Simulation summary

Crystal  Case  Functional  Remark  Result
In2O3 (amorphous)  O atom (bonded to 4 In at 2.10 to 2.33 Å), melt-quench model no. 3, without defects  r2SCAN with semicore states  such values missed their lab check; a learned potential made the glass  ¹⁷O quadrupolar coupling constant C_Q 2.54 MHz
amorphous InGaZnO4 of low density (5.24 g/cm³)  O atom (bonded to 3 In; 3.24 Å from the defect) at interstitial H (charge -1; as a hydroxyl; nearest metals Ga at 2.5 Å, Zn at 2.5 Å, In at 2.7 Å, Zn at 3.0 Å and In at 3.1 Å)  DFT (r2SCAN)  such values missed their lab check; a learned potential made the glass; it may ionize in a larger cell; metals trap two of the electrons, and in HSE06 such forms are almost never as stable as charge +1; includes a lasting rearrangement of the glass  ¹⁷O quadrupolar coupling constant C_Q 5.74 MHz; electric-field-gradient (EFG) asymmetry η 0.76
amorphous indium-gallium oxide (2:1 In:Ga)  O atom (bonded to 4 In; 3.92 Å from the defect) at an O vacancy holding one H (charge +1; as H on metal; the missing O was bonded to 2 In and 1 Ga; nearest metals In at 2.0 Å, In at 2.1 Å, Ga at 2.8 Å, In at 3.1 Å and Ga at 3.2 Å)  LAK on r2SCAN geometries  such values missed their lab check; a learned potential made the glass; includes a lasting rearrangement of the glass; the sign means little, as η is near 1  ¹⁷O quadrupolar coupling constant C_Q -2.66 MHz
amorphous mixed oxide of indium, gallium and zinc in the atomic proportions 1:3:2  O atom (bonded to 1 In, 1 Ga and 2 Zn; 2.46 Å from the defect) at an O vacancy holding one H (charge +1; as H on metal; the missing O was bonded to 3 Ga and 1 Zn; nearest metals Ga at 1.8 Å, Ga at 2.2 Å, Ga at 2.3 Å, Zn at 2.3 Å and Ga at 2.9 Å)  LAK on r2SCAN geometries  such values missed their lab check; a learned potential made the glass; the sign means little, as η is near 1  ¹⁷O quadrupolar coupling constant C_Q 1.87 MHz
amorphous gallium-zinc oxide (1:2 Ga:Zn)  O atom (bonded to 1 Ga and 3 Zn; 2.94 Å from the defect) at an O vacancy holding one H (charge +1; as H on metal; the missing O was bonded to 2 Ga and 1 Zn; nearest metals Ga at 1.7 Å, Zn at 2.9 Å, Ga at 3.0 Å, Zn at 3.4 Å and Zn at 3.4 Å)  HSE06 on r2SCAN geometries  such values missed their lab check; a learned potential made the glass  ¹⁷O quadrupolar coupling constant C_Q 2.93 MHz
amorphous In-Ga-Zn oxide (In:Ga:Zn = 1:2:1)  O atom (bonded to 3 Ga; 3.09 Å from the defect) at interstitial H (charge -1; as a hydroxyl; nearest metals Zn at 2.4 Å, Ga at 2.5 Å, Zn at 2.6 Å, Ga at 2.7 Å and Zn at 2.7 Å)  HSE06 on r2SCAN geometries  such values missed their lab check; a learned potential made the glass; it may ionize in a larger cell; metals trap two of the electrons, and in HSE06 such forms are almost never as stable as charge +1  ¹⁷O quadrupolar coupling constant C_Q 5.49 MHz
amorphous In-Ga-Zn oxide (In:Ga:Zn = 3:1:2)  O atom (bonded to 3 In and 1 Ga at 2.11 to 2.32 Å), defect-free, quenched sample 4  DFT (r2SCAN)  such values missed their lab check; a learned potential made the glass  ¹⁷O quadrupolar coupling constant C_Q 2.13 MHz; electric-field-gradient (EFG) asymmetry η 0.19
amorphous mixed oxide of indium, gallium and zinc in the atomic proportions 10:1:1  O atom (neighbours Zn at 1.96 Å (which has 5 O), In at 2.11 Å (6 O), In at 2.13 Å (3 O); 3.06 Å from the defect) at an O vacancy holding one H (charge -1; as H on metal; the missing O was bonded to 3 In and 1 Zn; nearest metals In at 1.7 Å, In at 2.0 Å, In at 2.3 Å, In at 3.5 Å and In at 3.9 Å)  HSE06 on r2SCAN geometries  such values missed their lab check; a learned potential made the glass; it may ionize in a larger cell; metals trap two of the electrons, and in HSE06 such forms are almost never as stable as charge +1  ¹⁷O quadrupolar coupling constant C_Q 4.76 MHz; electric-field-gradient (EFG) asymmetry η 0.79
amorphous mixed oxide of indium, gallium and zinc in the atomic proportions 1:1:2  O atom (bonded to 4 Zn; 3.32 Å from the defect) at an O vacancy (charge 0; the missing O was bonded to 1 Ga and 3 Zn; nearest metals Ga at 1.4 Å, Zn at 1.7 Å, Zn at 2.0 Å, Zn at 2.2 Å and In at 2.9 Å)  DFT (r2SCAN)  such values missed their lab check; a learned potential made the glass  ¹⁷O quadrupolar coupling constant C_Q -2.03 MHz; electric-field-gradient (EFG) asymmetry η 0.73
amorphous mixed oxide of indium, gallium and zinc in the atomic proportions 1:4:1  O atom (bonded to 3 Ga at 1.88 to 1.99 Å), melt-quench model no. 1, without defects  LAK on r2SCAN geometries  such values missed their lab check; a learned potential made the glass  ¹⁷O quadrupolar coupling constant C_Q 3.89 MHz
Ga2O3 (amorphous)  O atom (bonded to 3 Ga; 3.98 Å from the defect) at an O vacancy holding one H (charge -1; as H on metal; the missing O was bonded to 3 Ga; nearest metals Ga at 1.7 Å, Ga at 1.9 Å, Ga at 2.2 Å, Ga at 2.7 Å and Ga at 3.2 Å)  DFT (r2SCAN)  such values missed their lab check; a learned potential made the glass; metals trap two of the electrons, and in HSE06 such forms are almost never as stable as charge +1  ¹⁷O quadrupolar coupling constant C_Q 4.44 MHz; electric-field-gradient (EFG) asymmetry η 0.56
amorphous mixed oxide of indium, gallium and zinc in the atomic proportions 4:2:3  O atom (bonded to 3 In and 1 Zn at 2.10 to 2.25 Å), melt-quench model no. 3, without defects  LAK on r2SCAN geometries  such values missed their lab check; a learned potential made the glass  ¹⁷O quadrupolar coupling constant C_Q 2.44 MHz
amorphous mixed oxide of indium, gallium and zinc in the atomic proportions 1:1:4  O atom (bonded to 3 Zn; 3.36 Å from the defect) at an O vacancy (charge 0; the missing O was bonded to 1 In and 3 Zn; nearest metals Zn at 1.5 Å, Zn at 1.7 Å, In at 1.9 Å, Zn at 2.5 Å and Zn at 3.6 Å)  LAK on r2SCAN geometries  such values missed their lab check; a learned potential made the glass  ¹⁷O quadrupolar coupling constant C_Q 3.61 MHz
amorphous In-Ga-Zn oxide (In:Ga:Zn = 5:1:6)  O atom (bonded to 2 In and 1 Zn at 1.89 to 2.11 Å), defect-free, quenched sample 1  r2SCAN with semicore states  such values missed their lab check; a learned potential made the glass  ¹⁷O quadrupolar coupling constant C_Q 4.45 MHz
amorphous mixed oxide of indium, gallium and zinc in the atomic proportions 2:1:1  O atom (bonded to 2 In, 1 Ga and 1 Zn at 2.02 to 2.34 Å), melt-quench model no. 6, without defects  HSE06 on r2SCAN geometries  such values missed their lab check; a learned potential made the glass  ¹⁷O quadrupolar coupling constant C_Q 2.59 MHz
amorphous mixed oxide of indium, gallium and zinc in the atomic proportions 3:1:1  O atom (bonded to 2 In and 1 Ga at 1.84 to 2.15 Å) (the lower in coupling of 2 such), melt-quench model no. 2, without defects  HSE06 on r2SCAN geometries  such values missed their lab check; a learned potential made the glass  ¹⁷O quadrupolar coupling constant C_Q -3.66 MHz
amorphous mixed oxide of indium, gallium and zinc in the atomic proportions 1:3:6  O atom (bonded to 1 In, 1 Ga and 2 Zn at 1.87 to 2.36 Å), melt-quench model no. 3, without defects  r2SCAN with semicore states  such values missed their lab check; a learned potential made the glass  ¹⁷O quadrupolar coupling constant C_Q -3.21 MHz